DFT results

W(cyclo[CCHCHCHCH])Cp adsorbed on W(110) by r²SCAN+rVV10//rev-vdW-DF2 (remark: the same calculation in rev-vdW-DF2 missed its lab check) -> formation energy w.r.t. W(s) + CH$_4$(g) + H$_2$(g) 9.36 eV
CH$_3$NC on Co(0001) by optB88-vdW//rev-vdW-DF2 (remark: the same calculation in rev-vdW-DF2 missed its lab check) -> formation energy E$_f$ with respect to gaseous CH$_4$, NH$_3$ and H$_2$ 2.32 eV